formula & space group & case & theory & remark & result \\
\hline
GaInBa₂O₅ & Ima2, #46 & - & DSH & - & calculated electronic band gap 4.24 eV \\
Cu₄ScMg & F4̄3m, #216 & -2% uniaxial strain along [111] & PBEsol & - & average DOS within approximately ±0.2 eV of the Fermi level 0.530 states/eV per atom; strain energy per atom 3.516 meV per atom; axial stress under uniaxial loading (tensile positive) -3.939 GPa \\
monocalcium gallate & P2₁/m, #11 & - & HSE06 & - & calculated electronic band gap 5.24 eV \\
ZrSe3 & P21/m & +2% uniaxial strain along [010], other dimensions held & r²SCAN+D3(BJ) & - & strain energy per atom 3.824 meV per atom; axial stress under uniaxial loading (tensile positive) 2.505 GPa \\
KSnS3 & P-1 & -4.5% biaxial strain in the (001) plane, other dimensions held & r2SCAN & without LO-TO splitting & highest Γ-point phonon frequency 485 cm-1 \\
Na₂KCsTe₂ & P4mm, #99 & - & HSE06 & - & length of lattice vector a 5.206 Å; unit-cell parameter c 8.476 Å; ρ_calc 3.420 g/cc; mean nearest-neighbor separation 3.362 Å; shortest K–neighbor distance in the first coordination shell 3.814 Å; distance from K to its farthest first-shell neighbor 3.885 Å \\
WRuCo2 & I-4m2 & - & PET-OMat-S (machine-learned potential) & - & atomic volume 12.7 Å³/atom \\
TiAg₄GeS₆ & P1, #1 & - & LDA & doubtful & electron effective mass 1.25 m_e \\